First-principles data

When Mg3RuO6 (magnesium ruthenium oxide) [R-3, #148] is calculated with DFT (r2SCAN) (remark: without LO-TO splitting), the highest optical phonon frequency at Γ is 763 cm⁻¹.
When KMnCl3 (potassium manganese chloride) [Pnma, #62] is calculated with r2SCAN+U (remark: without LO-TO splitting), the highest optical phonon frequency at Γ is 279 cm⁻¹.
When LaAgO2 (lanthanum silver oxide) [P6_3/mmc, #194] is calculated with DFT (r2SCAN) (remark: without LO-TO splitting), the highest optical phonon frequency at Γ is 621 cm⁻¹.
When BiZrSbO6 [P-31c, #163] is calculated with DFT (r2SCAN) (remark: without LO-TO splitting), the highest optical phonon frequency at Γ is 660 cm⁻¹.
We ran DFT (r2SCAN) on Sc5Hf3N8 (scandium hafnium nitride) [R-3m, #166] (remark: without LO-TO splitting) and found that its highest optical phonon frequency at Γ is 618 cm⁻¹.
When wurtzite-derived Mg2PN3 is calculated with DFT (r2SCAN) (remark: without LO-TO splitting), the highest optical phonon frequency at Γ is 1003 cm⁻¹.
When cryolite-type Na3ScF6 is calculated with DFT (r2SCAN) (remark: without LO-TO splitting), the highest optical phonon frequency at Γ is 517 cm⁻¹.
When In3CrF6 (indium chromium fluoride) [Fm-3m, #225] is calculated with r2SCAN+U (remark: has imaginary modes; without LO-TO splitting), the highest optical phonon frequency at Γ is 507 cm⁻¹.